r²SCAN+rVV10 predicts that wurtzite AlN with Hf on 2.08% of the cation sites and C on 2.08% of the anion sites (zero external stress, random alloy modelled by one Al47HfCN47 SQS) has a static permittivity perpendicular to c (at fixed strain) of 7.96 and a static permittivity along c (at fixed strain) of 10.16.

DFT (PBEsol) predicts that wurtzite AlN with Ca on 8.33% of the cation sites and Ge on 8.33% of the cation sites (stress-free, one quasi-random Al40Ca4Ge4N48 cell) has a longitudinal sound speed along c at open circuit of 9.76 km/s.

DFT (r2SCAN) predicts that a-Ga-Zn-O (Ga:Zn = 1:1) containing an Cl_i defect (at a site where it rests at charge -1 as a chloride ion, with Cl bonded to Zn at 2.34 Å, Ga at 2.58 Å, Zn at 2.79 Å, Fermi level at the conduction band minimum, against ½Cl2) (remark: a learned potential made the glass; not checked against measurements; one site in one model) has a formation energy (charge -1) of -1.12 eV.

HSE06-D3//r²SCAN+rVV10 predicts that InMe3 adsorbed on fluorinated rutile TiO2(110), with 5.2 terminal F and 5.2 bridging F per nm² (molecularly adsorbed at 0.87 per nm²) (remark: not checked against measurements; partly dissociated, with a bond stretched by over 18%; the gap nearly closes, so it's sensitive to the cell and method; depends on the slab's thickness; the surface is metastable, as it has a lower form; at best metastable, as a reacted form is lower in r2SCAN+rVV10) has an adsorption energy (negative if bound) of -1.11 eV.

transition-state theory on r²SCAN+rVV10 gives (tert-butylimido)tris(dimethylamido)tantalum adsorbed on methylated amorphous SiO2 (a model of SiOCH), with 2.8 Si-CH3 and 1.4 OH per nm² (1.45 nm² cell, gas at 10 Pa) (remark: not checked against measurements; one patch of a glass that a learned potential made; the slab may have a lower form) a log10 of the equilibrium fractional coverage by the intact molecule, ignoring reactions (250 °C) of -8.8.

r²SCAN+rVV10 predicts that a freestanding (112)-oriented tetragonal HfO2 (P42/nmc) thin film with a thickness of 8 cation layers (planes indexed in a 3.6 × 3.6 × 5.2 Å lattice, strained by +3% along both in-plane axes, bare surfaces) (remark: not checked against measurements; the film left that phase as it relaxed, and what it became depends on the search) has a mean cation Bader charge in cation layer 1 (counted from the surface, mean of both faces) of 2.56 e, a mean cation Bader charge in cation layer 2 (counted from the surface, mean of both faces) of 2.64 e, a mean cation Bader charge in cation layer 3 (counted from the surface, mean of both faces) of 2.66 e and a mean cation Bader charge in cation layer 4 (counted from the surface, mean of both faces) of 2.67 e.

PBEsol ΔSCF on r²SCAN+rVV10 geometries gives a Mo atom (bonded to 6 F) of intact adsorbed MoF6 on bare Pnma-NiSi(010) (shortest cell edge along b) (surface coverage 0.89 nm⁻²) (remark: not checked against measurements; the thin slab distorts; the surface is metastable, as it has a lower form; partly dissociated, with a bond stretched by over 18%; at best metastable, as a reacted form is lower; about the mean of a spin-split line; less sure for a transition metal in a compound) a core-level Mo 3d5/2 binding-energy shift (relative to Mo bonded to 6 F in gaseous MoF6, after adding the adsorbate-free surface's work function) of -8.45 eV.

ωB97M-V without VV10//ωB97X-D3(BJ) predicts that gaseous PtOBr2 (name: dibromooxoplatinum) (remark: a ground state's spin is unsure) has a dipole moment of 0.31 D.

r²SCAN+rVV10//rev-vdW-DF2 predicts that BHF2 on the (110) surface of tungsten (remark: the same calculation in rev-vdW-DF2 missed its lab check) has an adsorption energy (negative if bound) of -1.56 eV and a formation energy (against HF(g), BH3(g) and H2(g)) of -4.57 eV.

DFT (r2SCAN) predicts that an In atom (with a share of the trapped electrons; neighbours O at 2.21, 2.27, 2.36 and 2.41 Å; nearest metal Zn at 2.82 Å; 1.48 Å from the defect) at an O vacancy (charge 0; the missing O was bonded to 1 In and 3 Zn; nearest metals In at 1.5 Å, Zn at 1.7 Å, Zn at 2.4 Å, Zn at 2.4 Å and In at 3.4 Å) in amorphous indium zinc oxide with an atomic In:Zn ratio of 1:1 (remark: not checked against measurements; a learned potential made the glass; with the core hole its sign may differ) has an initial-state In 1s binding-energy shift (relative to its element's mean in the defect-free film) of 0.51 eV and an initial-state In 1s binding-energy shift (relative to the same atom without the defect) of 0.45 eV.

hybrid DFT (HSE06) predicts that an O vacancy near the interface of amorphous Al2O3 on amorphous InGaZnO4 (5.1 Å into the amorphous Al2O3 from interface 2, at a site bonded to 3 Al) (remark: one site in one model; one charge is only metastable; this method missed its lab check; includes rebonding) has a vertical level above valence band of amorphous InGaZnO4 (charge 0 to +1) of 1.08 eV, a relaxation energy after the vertical transition (charge 0 to +1) of 2.02 eV and a mass-weighted displacement ΔQ between the charge states (+1/0) of 6.5 amu^½ Å.

r²SCAN+rVV10 predicts that vacancy-compensated La-doped Pca2₁ Hf0.5Zr0.5O2, La on 18.8% of cation sites and vacancies on 4.69% of O sites (zero external stress, random alloy modelled by one Hf13Zr13La6O61 SQS) (remark: the polar phase is strongly distorted) has a density of 7.794 g/cm³ and an effective polar phonon frequency of 270 cm-1.

r²SCAN-D4//ωB97X-D3(BJ) gives the gas-phase dissociative ionization e⁻ + SnCl4(NHMe2) → SnCl4 + HNMe2⁺ + 2 e⁻ (remark: not checked against measurements) a thermochemical threshold energy at 0 K of 8.81 eV.

TASK on r²SCAN geometries predicts that heavily Zr-doped ZnO (P6₃mc) at a doping level of 8.8×10²⁰ cm⁻³ (2.08% of Zn replaced) (non-SOC calculation, ordered array of neutral impurities, host at its undoped r2SCAN lattice constants) (remark: not checked against measurements) has a mean energy of the Zr d level in the conduction band (above the valence band edge) of 4.58 eV, a bottom of the Zr d level in the conduction band (above the valence band edge) of 4.52 eV, a top of the Zr d level in the conduction band (above the valence band edge) of 4.67 eV, a filling of the Zr d level in the conduction band of 0.0 % and a share on Zr of the Zr d level in the conduction band of 68 %.

transition-state theory on rev-vdW-DF2//r²SCAN+rVV10 (no better than guessing on published processes) predicts that the initial uptake of (2,4-dimethylpentadienyl)(ethylcyclopentadienyl)ruthenium with no inhibitor on clean tungsten (110) versus OH-terminated amorphous SiO2 (4.1 OH/nm²) (partial pressure of the precursor: 10 Pa) (remark: this method missed its lab check on sticking probabilities; first steps on ideal surfaces, not a film's selectivity; one patch of a glass that a learned potential made; the limits are for a further step that takes 1 s or no time; the slab has a lower form; this approach missed its lab check on selectivity; uptake on SiO2 is rough; uptake on W(110) may be too high) has a lower limit of log10 of the uptake rate on W(110) over that on SiO2 (150 °C) of 0.1 and a upper limit of log10 of the uptake rate on W(110) over that on SiO2 (150 °C) of 9.6.

harmonic transition-state theory on optB88-vdW//rev-vdW-DF2 predicts that scission of CH3OH* into CH2OH* and H* on the (011) face of PtSi terminated by Si (axes b < a < c) (remark: the same calculation in rev-vdW-DF2 missed its lab check on barriers) has a log10 of the forward rate constant in s⁻¹ (200 °C) of -0.6, a log10 of the forward rate constant in s⁻¹ (300 °C) of 1.8, a log10 of the forward rate constant in s⁻¹ (400 °C) of 3.5, a log10 of the backward rate constant in s⁻¹ (300 °C, per site at unit coverages) of -3.2 and a log10 of the reaction probability per collision from the gas (300 °C) of -7.9.